{"formula": "Ir(acac)(CO) + GeH₄ → IrH(GeH₃)(acac)(CO) (oxidative addition, gas phase)", "case": "acac: acetylacetonate", "xc": "r2SCAN-D4//ωB97X-D3(BJ)", "remark": "the same calculation in ωB97M-V missed its lab check on transition metals' reaction enthalpies", "heat of reaction ΔH at 298 K [kJ mol⁻¹]": -243.9}